Computed values

We ran RPBE ΔSCF on r²SCAN+rVV10 geometries on an O atom (in C8H10O2Ru; bonded to C; the lower in binding energy of 2 such) of the adsorbed product of the step Ru(dmbd)(CO)3 → Ru(dmbd)(CO)2* + CO* (dmbd = 2,3-dimethylbutadiene) on Pt(111)-(2×2) with 0.25 ML of O in fcc sites (areal coverage of 0.94 per square nanometer) (remark: its lab check passed, but had no case like this; the program warned about the relaxation's electronic state; the product may have lower forms) and found that its O 1s binding energy (referenced to the Fermi level, calibrated to one measured line) is 531.00 eV. When the gas-phase dissociative ionization e⁻ + NbCl5(NMe3) → NbCl4(NMe3) + Cl⁺ + 2 e⁻ is calculated with B2GP-PLYP-D3(BJ)//ωB97X-D3(BJ) (remark: not checked against measurements), the thermochemical threshold at 0 K is 15.76 eV. When an isolated system of one neutral rhenium atom and one neutral iridium atom (for the lowest-energy unrestricted determinant found) is calculated with scalar-relativistic r²SCAN, the expectation value of the total spin-squared operator S² at r = 0.45 Å is 2.01, the expectation value of the total spin-squared operator S² at r = 0.5 Å is 2.00, the expectation value of the total spin-squared operator S² at r = 0.6 Å is 2.01, the expectation value of the total spin-squared operator S² at r = 0.7 Å is 12, the expectation value of the total spin-squared operator S² at r = 0.8 Å is 12 and the expectation value of the total spin-squared operator S² at r = 0.9 Å is 6.10. When Os on Al's site in wurtzite AlN (space group P63mc) (charge -2, spin 3/2, about C3v symmetry, nucleus: N with 4 Al at 1.87 to 1.91 Å, 3.51 Å from the atom with the most spin, mean of 6 alike) is calculated with PBEsol on HSE06 geometries, the isotropic part of the nitrogen-14 hyperfine tensor is 1.57 MHz, the nitrogen-14 anisotropic hyperfine parameter (A∥ − a)/2 is 0.28 MHz, the ¹⁴N quadrupole coupling constant e²qQ/h is -0.10 MHz and the N↑ − N↓ in the atom's Voronoi cell is 0.022 electrons. When an extra Co atom in amorphous SrTiO3 (charge +2, mean over cells' lowest sites) is calculated with r²SCAN (remark: this method missed its lab check; a learned potential made the glass), the separation of the cobalt atom from its closest neighbor is 1.92 Å. We ran r²SCAN on a learned potential's geometries on an extra Cl atom in amorphous Ta50Si20N30 (mean over cells) (remark: a learned potential made the glass; too high, as those sites weren't relaxed in DFT) and found that its median relative site energy vs. the most stable site, other sites only is 3.69 eV. We ran rev-vdW-DF2 on the decomposition of surface-bound Rh(CH2CHCH2)3 to surface-bound Rh(CH2CHCH2)2(CH2CHCH) and H on Rh(111) with 1.9 coadsorbed CH2CHCH2 per nm² (slab area 1.57 × 10⁻¹⁴ cm² per cell) (remark: this method missed its lab check on clean surfaces' barriers; the barrier may be far too high, as the path may not begin at the reactant's lowest pose; any barrier to entering the layer is left out) and found that its apparent activation energy relative to the gas-phase reactant is -0.51 eV. When the band of the Si-Si stretch of SiH2 bonded to two Si (mixed with the motion of the slab's own bonds; Si-Si stretch of SiH2 bonded to Si; one mode per cell) at the reacting site after the step Si2H6(g) → Si2H5* + H* (at the two atoms of one dimer (bare Si and bare Si)) on Si(001)-2×1 surface without adsorbates (computational cell 2.4 nm² in area) is calculated with r²SCAN+rVV10 (remark: not checked against measurements; the product may have lower forms), the out-of-plane IR intensity per cell is 0.0 km/mol. When an O monovacancy (VO) in wurtzite beryllium monoxide (space group P63mc) (total magnetic moment 0 μB for q = -2 and 1 μB for q = -3) is calculated with r²SCAN (remark: one charge is never the lowest (negative U)), the configuration-coordinate difference ΔQ between the q = -2 and q = -3 equilibrium geometries is 2.57 amu^½ Å and the largest single-atom relaxation between charge states -2 and -3 is 0.63 Å. We ran HISS on an O vacancy near the interface of SiO2 on 4H-SiC(1-100) (0.4 Å into the amorphous SiO2 from interface 1, at a site bonded to 2 Si, Fermi level at the VBM of 4H-SiC, against O2 molecules) (remark: one site in one model; not checked against measurements) and found that its formation energy (q = +2) is 4.31 eV, its formation energy (q = +1) is 5.29 eV and its formation energy (q = 0) is 5.71 eV. When a Zr–F defect pair (ZrSi–FO) in alpha-quartz silicon(IV) oxide (charge 0, spin 1/2, about C1 symmetry, nucleus: Si with 4 O at 1.61 to 1.62 Å, 4.83 Å from the atom with the most spin) is calculated with DD-PBE0 on HSE06 geometries (remark: this charge is never the stable one), the N↑ − N↓ in the atom's Voronoi cell is 0.008 electrons. We ran r²SCAN-D4/SMD//B3LYP-D4 on the reaction of HF with SiF3–OSi(OH)3 (model compound for SiO2) that cleaves the Si–O linkage in aqueous solution (associative alternative to the lowest reaction path identified, at 1 M etchant with 2 more explicit waters) (remark: this method missed its lab check) and found that its activation free energy at 25 °C (largest rise from the reactants or any earlier minimum) is 40.3 kJ/mol. When ZrN (space group Fm-3m) (under a constant hydrostatic pressure of 4 GPa, in shear on (110) along [1-10], other stresses relaxed, stress and strain counted from the hydrostatic state) is calculated with r²SCAN, the frequency of the softest non-translational phonon mode in a small supercell under 10.5% shear strain (negative values denote imaginary modes) is 2.50 THz. We ran r²SCAN+rVV10 on a bilayer of GaSe-type In2SSe (S-In-In-Se from the bottom) sliding from AbbA BccB to AbbA CaaC stacking (stacking written from the bottom layer up, anion sites capitalized) (remark: not checked against measurements) and found that its magnitude of the electrostatic potential step across a lone GaSe-type In2SSe layer on this lattice is 0.173 V, its change in the electrostatic potential step (top vacuum minus bottom vacuum) is -22.1 mV, its switchable out-of-plane polarization P_2D (half the absolute change in dipole per area) is 0.098 pC/m, its interlayer binding energy (in AbbA BccB stacking) is 14.98 meV/Å², its sliding barrier (out of AbbA BccB stacking) is 19.40 meV per unit cell and its sliding barrier per area (out of AbbA BccB stacking) is 1.451 meV/Å². We ran r²SCAN on a Zn atom (bonded to 4 O at 1.94 to 2.19 Å) in amorphous In-Zn oxide (In:Zn = 1:3) (defect-free, quenched sample 5) (remark: such values missed their lab check; a learned potential made the glass) and found that its nuclear quadrupole coupling constant C_Q of ⁶⁷Zn is 36.0 MHz and its electric-field-gradient (EFG) asymmetry η is 0.57. When cleavage fracture on (111) planes in SrO (strontium monoxide) (space group Fm-3m) (split across an interplanar gap of 1.49 Å, exposing strontium on one face and oxygen on the opposite face) is calculated with r²SCAN (remark: may depend on the slab's thickness), the decohesion energy for complete rigid separation is 7.901 J/m². We ran rev-vdW-DF2//r²SCAN+rVV10 on the reaction H2O(g) → OH* + H* (dissociative adsorption; OH goes to the Ga atom and H to the As atom) at two top atoms that face each other across a trough (bare Ga and bare As) on bare GaAs(110) surface (slab model with a 1.35 nm² lateral cell) (remark: not checked against measurements) and found that its adsorption energy before reaction (negative if bound) is -0.79 eV and its reaction energy from separated reactants to product is -0.09 eV. We ran HSE on a native B interstitial (B_i) in c-boron nitride (total magnetic moment 1 μB for q = +2 and 0 μB for q = +1) (remark: one charge is never the lowest (negative U); one vibration describes it poorly; such values missed their lab check) and found that its dimensionless Huang–Rhys coupling constant S for the defect relaxing in charge state +2 from its charge +1 geometry is 13, its ħΩ (charge +2, +2/+1 configuration coordinate) is 89 meV, its dimensionless Huang–Rhys coupling constant S for the defect relaxing in charge state +1 from its charge +2 geometry is 28 and its ħΩ (charge +1, +2/+1 configuration coordinate) is 92 meV. When a shorted capacitor of tetragonal (P4mm) PbTiO3 (001) between Au(001) electrodes (16 cation planes thick, ending in TiO2 below and PbO above, fcc Au strained to fit the film, abrupt single-domain model, polarized toward the top interface) is calculated with HSE06 band edges on the r²SCAN+rVV10 line-up (remark: this method missed its lab check; the electrode is strained by up to 5.7%), the n-type Schottky barrier with polarisation pointing away from the interface is 1.66 eV, the n-type SBH (polarization into the interface) is 0.85 eV, the hole barrier Φh at the interface with negative bound polarization charge is 1.23 eV and the Schottky barrier for holes ΦBp (P toward the contact) is 2.05 eV. We ran HSE06-D3(BJ)//r²SCAN+rVV10 on the etch step *TiF2 + HF(g) → *TiF2-F + H (on 1 F) (HF splitting its H-F bond; once the site has reacted with 2 HF) on bare anatase TiO2(001) (1.28 nm² cell) (remark: not checked against measurements; an adsorbed atom ends beneath the surface; other bonds change too; the surface is metastable, as it has a lower form) and found that its E_product − E_reactants for the same dissociation (reactants separated, product the lowest in energy found and possibly bonded otherwise than written) is -0.56 eV. We ran HSE on a vacancy–Si defect pair (VP–SiIn) in InP (indium monophosphide) (charge +1, spin 1/2, about Cs symmetry, nucleus: P with 1 Si at 2.28 Å and 3 In at 2.61 to 2.62 Å, 2.28 Å from the atom with the most spin, mean of 3 alike) and found that its N↑ − N↓ in the atom's Voronoi cell is 0.058 electrons, its s contribution to the site's PAW-sphere spin magnetisation is 0.004 electrons, its p-projected spin magnetization within the atom's PAW sphere is 0.023 electrons and its d contribution to the site's PAW-sphere spin magnetisation is 0.004 electrons. When the band of the Hf-N stretch of NH2 bonded to Hf (mixed with the motion of the slab's own bonds; one mode per cell) at the reacting site after the step N-H* + N-Hf(NH2)3* → (N)2Hf(NH2)2* + NH3 (earlier: HfCl4 binds at N-H and loses Cl as HCl, then NH3 replaces the grafted group's Cl with NH2, releasing HCl (three times)) on NH2/NH-terminated β-Si3N4(0001) (6.0 NH2 nm⁻², 6.0 NH nm⁻²) (computational cell 1.5 nm² in area) is calculated with r²SCAN+rVV10 (remark: the product may have lower forms), the average length of the stretching bonds is 2.069 Å and the bond-parallel Cartesian force constant k∥ between the two bonded atoms is 15.8 eV/Å². We ran r²SCAN+rVV10 on rev-vdW-DF2 geometries on an ordered monolayer of the thiol C18H38S (R-SH → RS* + ½ H2, R = octadecyl) on clean Co(0001) (2-molecule cell, 5.44 molecules/nm²) (remark: this kind of calculation missed its lab check; such changes were mostly too negative) and found that its work function change upon coating is -1.79 eV. When interstitial Ta in monoclinic HfO2 (space group P21/c) (in its lowest form at each charge) is calculated with HSE (remark: not checked against measurements), the shift of the defect formation energy on -1.5% hydrostatic volume change, q = +1, Fermi level pinned at the valence band maximum is 265 meV, the shift of the defect formation energy on +1.5% hydrostatic volume change, q = +1, Fermi level pinned at the valence band maximum is -269 meV, the E_form(ε_biax = -2%) − E_form(ε_biax = 0), (001) plane, q = +1, EF = EV is 372 meV, the E_form(ε_biax = +2%) − E_form(ε_biax = 0), (001) plane, q = +1, EF = EV is -386 meV, the formation energy relative to the unstrained crystal at -1% strain under [100] uniaxial stress, charge +1, Fermi energy at the valence band edge is 51 meV and the formation energy relative to the unstrained crystal at +1% strain under [100] uniaxial stress, charge +1, Fermi energy at the valence band edge is -50 meV. We ran r²SCAN on an O atom (bonded to 1 Ga and 2 Zn; 3.01 Å from the defect) at an O vacancy (charge 0; the missing O was bonded to 1 Ga and 2 Zn; nearest metals Zn at 1.6 Å, Zn at 1.6 Å, Ga at 1.6 Å, Zn at 3.2 Å and Zn at 3.4 Å) in amorphous Ga-Zn oxide (Ga:Zn = 1:5) (remark: such values missed their lab check; a learned potential made the glass; the sign means little, as η is near 1) and found that its ¹⁷O NMR quadrupolar coupling parameter C_Q is 4.53 MHz and its electric-field-gradient (EFG) asymmetry η is 0.92. We ran GGA-PBEsol on Ti2Ni-type PdMg2 (after r2SCAN structural relaxation) and found that its average Fermi velocity is 6.04 ×10⁵ m/s. When a perovskite-type SrTiO3/SrZrO3 superlattice with (001) interfaces (3+1 cation planes per period, relaxed, P1c1, axes of the pseudocubic cell with a ≤ b) is calculated with GGA-PBEsol (remark: the same calculation in PBEsol on the r2SCAN+rVV10 structure missed its lab check), the clamped-ion permittivity ε∞,a is 5.53, the ε∞ along b is 5.53 and the electronic (ion-clamped) permittivity along c is 5.70. We ran LAK on r²SCAN geometries on an O atom (bonded to 3 In and 2 Zn; 2.79 Å from the defect) at an O vacancy (charge +2; the missing O was bonded to 3 In; nearest metals In at 1.9 Å, In at 2.2 Å, In at 2.5 Å, In at 3.0 Å and In at 3.2 Å) in amorphous indium zinc oxide with an atomic In:Zn ratio of 2:1 (remark: such values missed their lab check; a learned potential made the glass) and found that its ¹⁷O NMR quadrupolar coupling parameter C_Q is -2.05 MHz. We ran optB88-vdW on rev-vdW-DF2 geometries on an ordered monolayer of the sulfonic acid C8H18O3S (R-SO3H → RSO3* + H*, R = octyl, H* on a surface anion) on rutile SnO2, clean (110) surface (2-molecule cell, 3.11 molecules/nm²) (remark: not checked against measurements; sensitive to the slab's thickness) and found that its reaction energy per molecule relative to the uncoated surface and gas-phase molecules (negative = favorable) is -3.56 eV. We ran DD-PBE0 on HSE06 geometries on a F–B defect pair (FC–BSi) in 4H-carborundum (4H polytype, charge +1, spin 1/2, on the hexagonal site of Si and the quasi-cubic site of C, about C1 symmetry, nucleus: C with 4 Si at 1.88 to 1.89 Å, 4.59 Å from the atom with the most spin) (remark: this charge is never the stable one) and found that its isotropic ¹³C hyperfine coupling constant is 17.9 MHz, its ¹³C anisotropic hyperfine parameter b (A∥ = a + 2b) is 1.30 MHz and its N↑ − N↓ in the atom's Voronoi cell is 0.014 electrons. We ran r²SCAN-D4//ωB97X-D3(BJ) on the gas-phase ionizing electron–VCl3(NiPr2) collision yielding Cl + VCl2(NiPr2)⁺ + 2e with the ion in a rearranged structure (remark: not checked against measurements; a ground state's spin is unsure) and found that its thermochemical threshold at 0 K is 10.97 eV. When interstitial hydrogen near the interface between Si3N4 and Si(111) (4.1 Å into the Si from interface 2, bonded to 2 Si at charge +1, bonded to 1 Si at charge -1) is calculated with TASK (remark: one site in one model; the same calculation in HSE06 missed its lab check), the (+1/0) charge transition level above the Si VBM is 0.63 eV.